{"formula": "MnAu4Mg3", "sg": "I4/mmm, no. 139", "case": "+2.25% isotropic strain within the (001) plane", "xc": "DFT (r2SCAN)", "magnetic moment [Bohr magnetons per atom]": 0.5}
{"formula": "TaRuFe2", "sg": "P4/mmm, no. 123", "xc": "revTPSS", "magnetic moment [Bohr magnetons per atom]": 0.7}
{"formula": "C8H32B6CrO2", "sg": "P21/c, no. 14", "case": "at 6 GPa", "xc": "DFT (r2SCAN)", "remark": "not the ground state; doubtful: the run may have ended in a false, metastable or unconverged electronic or spin state", "magnetic moment [Bohr magnetons per atom]": 0.0}
{"formula": "HfCuF6", "sg": "R-3, no. 148", "xc": "DFT (r2SCAN)", "magnetic moment [Bohr magnetons per atom]": 0.1}